Calculated properties

HSE06@PBE run on HfSSe, freestanding sheet, both in-plane lattice constants changed by +1% finished: calculated smallest direct gap = 1.854 eV
revTPSS run on TiSiO4 (No. 3), +2.4% isotropic strain within the (001) plane finished: calculated band gap = 3.85 eV
DFT-PBE run on TiSiC2 (P63mc) finished: lowest optical phonon at the zone centre (negative if imaginary) = 81.29 cm⁻¹
DFT-r2SCAN run on Pb2TiSnO6 (No. 123) finished: volume = 12.8 Å³ per atom
r2SCAN+D4 run on α-AgF2 finished: density of states within about 0.4 eV of the Fermi level = 0.506 states/eV per atom
DFT-PBEsol run on Zn2SSe (No. 186) (remark: without LO-TO splitting) finished: highest zone-center phonon frequency = 332 cm⁻¹
HSE06+D3(BJ)-ATM run on BiNbC2 (No. 186) finished: calculated smallest direct gap = 1.448 eV
PET-OMat-S (machine-learned potential) run on IrCu3 (No. 12) (remark: without LO-TO splitting) finished: highest zone-center phonon frequency = 243 cm⁻¹